Computed values

Within r2SCAN meta-GGA, YMnS3 [#62] is found to have an average on-site force constant of Y of 111 N/m, an average on-site force constant of Mn of 134 N/m and an average on-site force constant of S of 108 N/m.
Ca5Al2Sb6 [Pbam] was studied in r2SCAN+rVV10, where its average on-site force constant of Ca equals 63 N/m, its average on-site force constant of Al equals 105 N/m and its average on-site force constant of Sb equals 97 N/m.
Within r2SCAN meta-GGA, NaTl3Cu4Te2O12 [C2/m] is found to have an average on-site force constant of Na of 50 N/m, an average on-site force constant of Tl of 36 N/m, an average on-site force constant of Cu of 201 N/m, an average on-site force constant of Te of 664 N/m and an average on-site force constant of O of 196 N/m.
Within r2SCAN meta-GGA, Ca2CuRuO6 [#14] is found to have an average on-site force constant of Ca of 128 N/m, an average on-site force constant of Cu of 209 N/m, an average on-site force constant of Ru of 447 N/m and an average on-site force constant of O of 169 N/m.
Within r2SCAN meta-GGA, PbO2 (lead dioxide) [#141] is found to have an average on-site force constant of Pb of 298 N/m and an average on-site force constant of O of 164 N/m.
orthorhombic gallium(III) selenide [#44] was studied in r2SCAN+rVV10, where its average on-site force constant of Ga equals 157 N/m and its average on-site force constant of Se equals 134 N/m.
Within r2SCAN+rVV10, In2AlSb3 [#119] is found to have an average on-site force constant of In of 117 N/m, an average on-site force constant of Al of 119 N/m and an average on-site force constant of Sb of 136 N/m.
Within r2SCAN meta-GGA, SrGe2O5 [C2/c] is found to have an average on-site force constant of Sr of 155 N/m, an average on-site force constant of Ge of 476 N/m and an average on-site force constant of O of 252 N/m.
Within r2SCAN+rVV10, rock-salt KCl [Fm-3m] is found to have an average on-site force constant of K of 37 N/m and an average on-site force constant of Cl of 36 N/m.
Sr2YGaS5 [#36] was studied in r2SCAN meta-GGA, where its average on-site force constant of Sr equals 71 N/m, its average on-site force constant of Y equals 149 N/m, its average on-site force constant of Ga equals 171 N/m and its average on-site force constant of S equals 108 N/m.
Bi3ScS6 [P21/m] was studied in r2SCAN+rVV10, where its average on-site force constant of Bi equals 113 N/m, its average on-site force constant of Sc equals 77 N/m and its average on-site force constant of S equals 94 N/m.
Within r2SCAN meta-GGA, ThOS (thorium oxysulfide) [#129] is found to have an average on-site force constant of Th of 225 N/m, an average on-site force constant of O of 149 N/m and an average on-site force constant of S of 109 N/m.
Within r2SCAN+rVV10, K2CaZrSe4 [#10] is found to have an average on-site force constant of K of 39 N/m, an average on-site force constant of Ca of 91 N/m, an average on-site force constant of Zr of 123 N/m and an average on-site force constant of Se of 90 N/m.
MgSnSe2 [#166] was studied in r2SCAN meta-GGA, where its average on-site force constant of Mg equals 48 N/m, its average on-site force constant of Sn equals 50 N/m and its average on-site force constant of Se equals 61 N/m.
In3Se4 [#166] was studied in r2SCAN+rVV10, where its average on-site force constant of In equals 93 N/m and its average on-site force constant of Se equals 90 N/m.
Within r2SCAN+U, cryolite-type sodium hexafluorovanadate(III) is found to have an average on-site force constant of Na of 58 N/m, an average on-site force constant of V of 432 N/m and an average on-site force constant of F of 104 N/m.